First-principles data

crystal  space group  system  theory  remark  substitution energy E_sub [eV]
infinite-layer CaCuO₂  -  Hf(Ca), 1 in every 8 substituted  GGA-PBEsol  doubtful  -1.84
Zr₂VS₄Te₂  -  Bi(Te) (next to 2 V and 1 Zr) in a sheet, 1 in every 6 substituted  HSE  doubtful: it includes the strain energy of another functional's geometry  0.61
rhombohedral BaSr₂Cu  R3m  Na(Sr) (site 1 of 2), 1 in every 14 substituted  GGA-PBEsol  -  0.61
monoclinic ordered MoS₀.₅Se₁.₂₅Te₀.₂₅  Pm  Nb(Mo) (next to 2 S, 3 Se and 1 Te), 1 in every 16 substituted  MACE-MPA-0+D3(BJ) (machine-learned potential)  -  -0.46
rhombohedral MgPd₄Sn₂  R3̄m  Cu(Pd) (5-fold site), 1 in every 16 substituted  PET-OMat-S (machine-learned potential)  -  0.96
anti-ThCr2Si2-type La₂BiO₂  -  Na(La), 1 in every 10 substituted  r²SCAN  -  4.04
orthorhombic In₃AsSSe₂  Pmn2₁  Ge(As), 1 in every 4 substituted  PBEsol+D3(BJ)  doubtful: it includes the strain energy of another functional's geometry  0.92
monoclinic ordered Cd₀.₄Hg₀.₆Se₀.₆Te₀.₄  Cm  Br(Se) (site 3 of 3), 1 in every 9 substituted  HSE  doubtful  -0.14
rhombohedral Y₈CN₃  R3̄m  Hf(Y) (next to 3 N), 1 in every 32 substituted  GGA-PBEsol  -  0.27
cubic TiTaWAl  F4̄3m  Sc(Ti), 1 in every 8 substituted  PET-OMat-S (machine-learned potential)  -  0.31
tetragonal Ca₂RhAgN  P4/mmm  Sr(Ca), 1 in every 12 substituted  r²SCAN  -  0.27
rhombohedral SrAg₃Se₃  R3̄  Au(Ag), 1 in every 12 substituted  r²SCAN  -  0.42